Relaxed structures from a DFT study of RhCl3 adsorbed on Rh(111) precovered with 9.9 Si per nm²

They can include metastable forms and reference structures, such as a clean host or a free molecule. Learned potentials proposed many of the starting structures, and made any amorphous part.

A slab (Cl3Rh65Si10), relaxed in rev-vdW-DF2 with the first 32 atoms held:
78
Lattice="10.7803 0 0 -5.3901 9.336 0 0 0 22.5" pbc="T T F"
Rh 0 1.556 6
Rh 2.695 1.556 6
Rh 5.39 1.556 6
Rh 8.085 1.556 6
Rh -1.347 3.89 6
Rh 1.347 3.89 6
Rh 4.043 3.89 6
Rh 6.738 3.89 6
Rh -2.695 6.224 6
Rh 0 6.224 6
Rh 2.695 6.224 6
Rh 5.39 6.224 6
Rh -4.043 8.558 6
Rh -1.348 8.558 6
Rh 1.348 8.558 6
Rh 4.043 8.558 6
Rh 1.347 0.778 8.2
Rh 4.043 0.778 8.2
Rh 6.738 0.778 8.2
Rh 9.433 0.778 8.2
Rh 0 3.112 8.2
Rh 2.695 3.112 8.2
Rh 5.39 3.112 8.2
Rh 8.085 3.112 8.2
Rh -1.347 5.446 8.2
Rh 1.347 5.446 8.2
Rh 4.043 5.446 8.2
Rh 6.738 5.446 8.2
Rh -2.695 7.78 8.2
Rh 0 7.78 8.2
Rh 2.695 7.78 8.2
Rh 5.39 7.78 8.2
Rh -2.68 4.678 10.33
Rh 2.69 4.683 10.338
Rh 5.386 -0.001 10.373
Rh -1.342 2.332 10.364
Rh 1.347 2.325 10.372
Rh 4.041 2.331 10.386
Rh 6.728 2.34 10.367
Rh 0.006 4.672 10.359
Rh 5.397 4.661 10.35
Rh -4.04 7.009 10.367
Rh -1.351 6.993 10.375
Rh 1.329 7.003 10.382
Rh 4.033 7.009 10.358
Rh -5.378 9.335 10.392
Rh -2.687 9.329 10.387
Rh 2.684 9.328 10.364
Rh 8.052 1.567 12.609
Rh -1.386 3.894 12.582
Rh 1.37 3.883 12.573
Rh 4.042 3.893 12.613
Rh 6.744 3.897 12.554
Rh -2.732 6.176 12.641
Rh 2.665 6.236 12.614
Rh 5.355 6.213 12.587
Rh -1.312 8.576 12.637
Rh 1.324 8.559 12.605
Rh 4.018 8.568 12.635
Rh -0.027 1.569 12.711
Rh 2.676 1.588 12.708
Rh 0.001 6.212 12.738
Rh -4.062 8.568 12.673
Rh 5.396 1.601 12.753
Si 4.042 0.736 14.427
Si 9.303 2.385 14.439
Si 5.511 3.378 14.418
Si 0.094 4.509 14.435
Si 6.601 6.861 14.414
Si -1.398 7.013 14.394
Si 2.56 9.314 14.43
Si 1.275 0.868 14.453
Si 2.739 4.659 14.454
Si 3.978 7.021 14.468
Rh -2.907 8.478 15.466
Cl 4.523 0.975 16.485
Cl 0.934 1.328 16.517
Cl -1.088 6.75 16.525

A slab (Cl3Rh65Si10), relaxed in rev-vdW-DF2 with the first 32 atoms held:
78
Lattice="10.7803 0 0 -5.3901 9.336 0 0 0 22.5" pbc="T T F"
Rh 0 1.556 6
Rh 2.695 1.556 6
Rh 5.39 1.556 6
Rh 8.085 1.556 6
Rh -1.347 3.89 6
Rh 1.347 3.89 6
Rh 4.043 3.89 6
Rh 6.738 3.89 6
Rh -2.695 6.224 6
Rh 0 6.224 6
Rh 2.695 6.224 6
Rh 5.39 6.224 6
Rh -4.043 8.558 6
Rh -1.348 8.558 6
Rh 1.348 8.558 6
Rh 4.043 8.558 6
Rh 1.347 0.778 8.2
Rh 4.043 0.778 8.2
Rh 6.738 0.778 8.2
Rh 9.433 0.778 8.2
Rh 0 3.112 8.2
Rh 2.695 3.112 8.2
Rh 5.39 3.112 8.2
Rh 8.085 3.112 8.2
Rh -1.347 5.446 8.2
Rh 1.347 5.446 8.2
Rh 4.043 5.446 8.2
Rh 6.738 5.446 8.2
Rh -2.695 7.78 8.2
Rh 0 7.78 8.2
Rh 2.695 7.78 8.2
Rh 5.39 7.78 8.2
Rh 9.425 2.332 10.347
Rh 1.34 7.009 10.346
Rh 2.68 -0.001 10.39
Rh 5.385 0.018 10.373
Rh 4.045 2.329 10.367
Rh 6.732 2.339 10.367
Rh 1.342 2.354 10.378
Rh -2.691 4.69 10.358
Rh 0 4.658 10.366
Rh 2.682 4.666 10.368
Rh 5.383 4.662 10.363
Rh -1.359 6.987 10.351
Rh 4.034 6.998 10.374
Rh 6.725 6.995 10.388
Rh -5.382 9.334 10.371
Rh 2.683 9.333 10.362
Rh 6.777 3.895 12.518
Rh 2.69 1.533 12.644
Rh 0.022 1.556 12.588
Rh 4.034 3.843 12.602
Rh -1.376 3.877 12.589
Rh 0.01 6.235 12.582
Rh 2.64 6.241 12.619
Rh 5.361 6.198 12.64
Rh -1.326 8.573 12.577
Rh 1.322 8.56 12.584
Rh 4.033 8.597 12.594
Rh 8.071 1.577 12.65
Rh -2.677 6.207 12.717
Rh 1.353 3.897 12.804
Rh -4.064 8.565 12.781
Rh 5.388 1.563 12.852
Si 7.894 0.007 14.439
Si -1.297 2.294 14.445
Si 5.562 3.461 14.355
Si 2.937 4.722 14.425
Si 6.726 6.879 14.443
Si -1.178 7.084 14.436
Si 3.817 7.197 14.405
Si 3.983 0.622 14.507
Si 1.279 0.887 14.49
Si -0.182 4.684 14.461
Rh 5.021 5.569 15.485
Cl 5.964 3.236 16.449
Cl 2.507 4.335 16.479
Cl -3.844 7.148 16.59

A slab (Cl3Rh65Si10), relaxed in rev-vdW-DF2 with the first 32 atoms held:
78
Lattice="10.7803 0 0 -5.3901 9.336 0 0 0 22.5" pbc="T T F"
Rh 0 1.556 6
Rh 2.695 1.556 6
Rh 5.39 1.556 6
Rh 8.085 1.556 6
Rh -1.347 3.89 6
Rh 1.347 3.89 6
Rh 4.043 3.89 6
Rh 6.738 3.89 6
Rh -2.695 6.224 6
Rh 0 6.224 6
Rh 2.695 6.224 6
Rh 5.39 6.224 6
Rh -4.043 8.558 6
Rh -1.348 8.558 6
Rh 1.348 8.558 6
Rh 4.043 8.558 6
Rh 1.347 0.778 8.2
Rh 4.043 0.778 8.2
Rh 6.738 0.778 8.2
Rh 9.433 0.778 8.2
Rh 0 3.112 8.2
Rh 2.695 3.112 8.2
Rh 5.39 3.112 8.2
Rh 8.085 3.112 8.2
Rh -1.347 5.446 8.2
Rh 1.347 5.446 8.2
Rh 4.043 5.446 8.2
Rh 6.738 5.446 8.2
Rh -2.695 7.78 8.2
Rh 0 7.78 8.2
Rh 2.695 7.78 8.2
Rh 5.39 7.78 8.2
Rh -2.686 4.669 10.325
Rh 0.003 4.662 10.349
Rh 2.683 4.673 10.343
Rh 1.346 7.013 10.341
Rh -1.341 2.324 10.362
Rh 1.349 2.331 10.396
Rh 4.038 2.332 10.389
Rh 6.725 2.342 10.376
Rh 5.394 4.676 10.376
Rh -1.358 6.997 10.35
Rh 4.045 7.001 10.371
Rh 6.733 7 10.372
Rh -5.38 9.332 10.388
Rh -2.702 9.33 10.393
Rh -0.012 9.335 10.375
Rh 2.69 9.329 10.361
Rh 8.06 1.574 12.613
Rh -1.38 3.897 12.582
Rh 4.033 3.901 12.6
Rh 6.747 3.899 12.571
Rh -2.69 6.174 12.593
Rh 0.028 6.235 12.567
Rh 2.661 6.242 12.578
Rh -1.322 8.566 12.633
Rh 1.327 8.566 12.6
Rh 4.016 8.578 12.63
Rh -0.013 1.567 12.71
Rh 2.695 1.593 12.735
Rh 5.402 1.605 12.744
Rh 1.341 3.905 12.659
Rh 5.367 6.222 12.739
Rh -4.068 8.554 12.683
Si 4.109 0.732 14.442
Si 1.32 0.772 14.413
Si 9.339 2.39 14.44
Si 5.478 3.381 14.416
Si 6.822 6.824 14.422
Si -1.249 6.893 14.376
Si 2.549 9.334 14.431
Si -0.06 4.668 14.473
Si 2.743 4.686 14.454
Si 3.875 7.042 14.457
Rh -2.598 8.409 15.494
Cl 0.958 0.899 16.505
Cl 4.617 0.883 16.532
Cl 6.643 6.199 16.475
